Computed values

Q: What does DFT-r2SCAN give for the (101) surface plane of Ta-Mo-Pt compound Ta5Mo4Pt [#123] (slab thickness = 12.6 Å)?
A: The surface formation energy is 3.17 J/m^2.